Calculated properties

With HSE06, as a correction to r²SCAN, we obtain for a (010)-oriented orthorhombic BiGaO3 surface [Pcca, no. 54] a HSE06 electron affinity of 2.21 eV and a HSE06 ionization potential of 5.30 eV. With r2SCAN meta-GGA, we obtain for a (01-12)-oriented trigonal HfTi2N3 surface [P-3m1, no. 164] (slab: large) an energy of fluorine adsorption with the regularized-restored SCAN (r²SCAN) functional of -2.719 eV.